According to r²SCAN, Ac3 I1 O4 (P4/mmm) has a mean Bader basin volume (Ac) of 24.2 Å³, a mean Bader basin volume (O) of 16.0 Å³ and a mean Bader basin volume (I) of 49.4 Å³.